We ran HSE on an aluminum vacancy next to hafnium substituting for aluminum in α-Al₂O₃ (charge -3, spin 1/2, about C1 symmetry, nucleus: O with 3 Al at 1.84 to 1.91 Å and 1 Hf at 2.11 Å, 2.11 Å from the atom with the most spin) and found that its ¹⁷O isotropic hyperfine coupling constant is 2.29 MHz, its uniaxial hyperfine constant b of the oxygen-17 nucleus (A∥ = a + 2b) is -5.69 MHz, its ¹⁷O quadrupole coupling constant is 2.66 MHz, its electric field gradient asymmetry parameter is 0.85, its spin density integrated over the atom's Voronoi cell is 0.072 electrons and its p-projected spin magnetization within the atom's PAW sphere is 0.013 electrons.
When lithium in an interstitial position next to tin substituting for silicon in α-quartz SiO₂ (charge 0, spin 1/2, about C1 symmetry, nucleus: O with 1 Si at 1.60 Å, 1 Li at 1.86 Å and 1 Sn at 2.07 Å, 2.07 Å from the atom with the most spin) is calculated with HSE, the ¹⁷O isotropic hyperfine coupling constant is -10.9 MHz, the uniaxial hyperfine constant b of the oxygen-17 nucleus (A∥ = a + 2b) is -1.35 MHz, the ¹⁷O quadrupole coupling constant is -4.71 MHz, the electric field gradient asymmetry parameter is 0.33, the spin density integrated over the atom's Voronoi cell is 0.006 electrons and the s contribution to the site's PAW-sphere spin magnetisation is 0.001 electrons.
When Lu on Hf's site next to Ti on Hf's site in monoclinic HfO2 [P21/c] (charge 0, spin 1/2, about C1 symmetry, nucleus: O with 1 Ti at 1.82 Å, 1 Hf at 2.19 Å and 1 Lu at 2.24 Å, 2.58 Å from the atom with the most spin) is calculated with r²SCAN on HSE06 geometries (remark: in a test radical the isotropic part was over 25% off the all-electron value), the ¹⁷O isotropic hyperfine coupling constant is -19.2 MHz and the uniaxial hyperfine constant b of the oxygen-17 nucleus (A∥ = a + 2b) is -17.5 MHz.
We ran r²SCAN on HSE06 geometries on strontium substituting for lanthanum next to aluminum substituting for lanthanum in hexagonal La₂O₃ [P3̄m1] (charge 0, spin 1/2, about C1 symmetry, nucleus: O with 5 La at 2.63 to 2.79 Å and 3 O at 2.74 to 2.98 Å, with the most spin) (remark: a lower, rearranged state exists; in a test radical the isotropic part was over 25% off the all-electron value) and found that its ¹⁷O isotropic hyperfine coupling constant is -88.8 MHz and its uniaxial hyperfine constant b of the oxygen-17 nucleus (A∥ = a + 2b) is -110 MHz.
When Sc on Mg's site next to a vacancy of O in MgO [Fm-3m] (charge 0, spin 1/2, about C2v symmetry, nucleus: O with 5 Mg at 2.07 to 2.11 Å and 1 Sc at 2.25 Å, 2.25 Å from the atom with the most spin) is calculated with r²SCAN on HSE06 geometries (remark: in a test radical the isotropic part was over 25% off the all-electron value), the ¹⁷O isotropic hyperfine coupling constant is -2.02 MHz and the uniaxial hyperfine constant b of the oxygen-17 nucleus (A∥ = a + 2b) is -1.62 MHz.
We ran DD-PBE0 on HSE06 geometries on oxygen substituting for nitrogen next to lithium substituting for gallium in wurtzite GaN [P6₃mc] (charge +1, spin 1, about C1 symmetry, nucleus: O with 1 Li at 1.91 Å and 3 Ga at 1.95 to 1.98 Å, part of the defect, 3.45 Å from the atom with the most spin) and found that its ¹⁷O isotropic hyperfine coupling constant is 0.03 MHz, its uniaxial hyperfine constant b of the oxygen-17 nucleus (A∥ = a + 2b) is -0.44 MHz, its ¹⁷O quadrupole coupling constant is 4.05 MHz and its spin density integrated over the atom's Voronoi cell is 0.006 electrons.
We ran DD-PBE0 on HSE06 geometries on iron substituting for hafnium in hafnon (HfSiO₄) (charge +1, spin 7/2, about C1 symmetry, nucleus: O with 1 Si at 1.66 Å and 1 Hf at 2.13 Å, 2.82 Å from the atom with the most spin) and found that its ¹⁷O isotropic hyperfine coupling constant is -7.18 MHz, its uniaxial hyperfine constant b of the oxygen-17 nucleus (A∥ = a + 2b) is -16.5 MHz, its ¹⁷O quadrupole coupling constant is -12.1 MHz and its spin density integrated over the atom's Voronoi cell is 0.720 electrons.
We ran r²SCAN on HSE06 geometries on Ti on Hf's site next to Y on Zr's site in HfZrO4 [Pc] (polar orthorhombic phase, Hf and Zr in alternate (001) planes, charge 0, spin 1/2, about C1 symmetry, nucleus: O with 2 Hf at 2.02 to 2.19 Å and 1 Zr at 2.16 Å, 4.96 Å from the atom with the most spin) (remark: a lower, rearranged state exists; in a test radical the isotropic part was over 25% off the all-electron value) and found that its ¹⁷O isotropic hyperfine coupling constant is -6.09 MHz and its uniaxial hyperfine constant b of the oxygen-17 nucleus (A∥ = a + 2b) is -5.31 MHz.
When rhodium substituting for indium in bixbyite In₂O₃ [Ia3̄] (charge +2, spin 1, on the In site with 6 O at a mean 2.18 Å, about Ci symmetry, nucleus: O with 1 Rh at 1.87 Å and 3 In at 2.28 to 2.45 Å, 1.87 Å from the atom with the most spin, mean of 2 alike) is calculated with r²SCAN on HSE06 geometries (remark: in a test radical the isotropic part was over 25% off the all-electron value), the ¹⁷O isotropic hyperfine coupling constant is -18.4 MHz and the uniaxial hyperfine constant b of the oxygen-17 nucleus (A∥ = a + 2b) is 12.0 MHz.
When an oxygen vacancy next to titanium substituting for zirconium in monoclinic ZrO₂ (charge 0, spin 1, on the O site with 3 Zr at a mean 2.09 Å, about C1 symmetry, nucleus: O with 4 Zr at 2.13 to 2.36 Å, 4.38 Å from the atom with the most spin) is calculated with r²SCAN on HSE06 geometries (remark: in a test radical the isotropic part was over 25% off the all-electron value), the ¹⁷O isotropic hyperfine coupling constant is -3.71 MHz and the uniaxial hyperfine constant b of the oxygen-17 nucleus (A∥ = a + 2b) is -1.72 MHz.
When nickel substituting for titanium in rutile (TiO₂) (charge +2, spin 1, about Cs symmetry, nucleus: O with 3 Ti at 1.88 to 2.13 Å, 2.74 Å from the atom with the most spin) is calculated with DD-PBE0 on HSE06 geometries (remark: a lower, rearranged state exists; the ground state is unsure), the ¹⁷O isotropic hyperfine coupling constant is -4.61 MHz, the uniaxial hyperfine constant b of the oxygen-17 nucleus (A∥ = a + 2b) is 2.83 MHz, the ¹⁷O quadrupole coupling constant is -1.70 MHz and the spin density integrated over the atom's Voronoi cell is 0.062 electrons.
We ran DD-PBE0 on HSE06 geometries on a zinc vacancy next to sulfur substituting for oxygen in wurtzite ZnO [P6₃mc] (charge -1, spin 1/2, about Cs symmetry, nucleus: O with 3 Zn at 1.89 to 1.90 Å, 3.01 Å from the atom with the most spin, mean of 2 alike) (remark: this charge is never the stable one) and found that its ¹⁷O isotropic hyperfine coupling constant is -19.3 MHz, its uniaxial hyperfine constant b of the oxygen-17 nucleus (A∥ = a + 2b) is -14.6 MHz, its ¹⁷O quadrupole coupling constant is 2.82 MHz and its spin density integrated over the atom's Voronoi cell is 0.088 electrons.
We ran HSE on arsenic substituting for germanium next to arsenic substituting for germanium in rutile GeO₂ (charge +1, spin 1/2, about C2v symmetry, nucleus: O with 2 As at 1.81 to 2.01 Å and 1 Ge at 1.95 Å, 2.01 Å from the atom with the most spin, mean of 2 alike) (remark: this charge is never the stable one) and found that its ¹⁷O isotropic hyperfine coupling constant is -121 MHz, its uniaxial hyperfine constant b of the oxygen-17 nucleus (A∥ = a + 2b) is -14.7 MHz, its ¹⁷O quadrupole coupling constant is 9.09 MHz, its electric field gradient asymmetry parameter is 0.54, its spin density integrated over the atom's Voronoi cell is 0.092 electrons and its s contribution to the site's PAW-sphere spin magnetisation is 0.013 electrons.
When copper substituting for yttrium in cubic Y₂O₃ [Ia3̄] (charge +1, spin 1/2, on the Y site with 6 O at a mean 2.28 Å, about C1 symmetry, nucleus: O with 4 Y at 2.28 to 2.37 Å, 2.7 Å from the atom with the most spin) is calculated with DD-PBE0 on HSE06 geometries, the ¹⁷O isotropic hyperfine coupling constant is -20.9 MHz, the uniaxial hyperfine constant b of the oxygen-17 nucleus (A∥ = a + 2b) is -17.3 MHz, the ¹⁷O quadrupole coupling constant is -1.61 MHz and the spin density integrated over the atom's Voronoi cell is 0.099 electrons.
When lithium in an interstitial position next to nitrogen substituting for oxygen in β-Ga₂O₃ [C2/m] (charge +1, spin 1/2, on the O site with 3 Ga at a mean 1.87 Å, about C1 symmetry, nucleus: O with 3 Ga at 1.84 to 1.96 Å, 2.69 Å from the atom with the most spin) is calculated with PBEsol on HSE06 geometries, the ¹⁷O isotropic hyperfine coupling constant is -17.7 MHz, the uniaxial hyperfine constant b of the oxygen-17 nucleus (A∥ = a + 2b) is -13.3 MHz, the ¹⁷O quadrupole coupling constant is 5.05 MHz and the spin density integrated over the atom's Voronoi cell is 0.081 electrons.
We ran HSE on silicon substituting for boron next to oxygen substituting for nitrogen in h-BN (at the measured lattice, charge -1, spin 1/2, about C1 symmetry, nucleus: O with 2 B at 1.39 to 1.40 Å, part of the defect, 2.37 Å from the atom with the most spin) (remark: this charge is never the stable one) and found that its ¹⁷O isotropic hyperfine coupling constant is -80.2 MHz, its uniaxial hyperfine constant b of the oxygen-17 nucleus (A∥ = a + 2b) is -9.43 MHz, its ¹⁷O quadrupole coupling constant is -5.53 MHz, its electric field gradient asymmetry parameter is 0.66, its spin density integrated over the atom's Voronoi cell is 0.079 electrons and its s contribution to the site's PAW-sphere spin magnetisation is 0.008 electrons.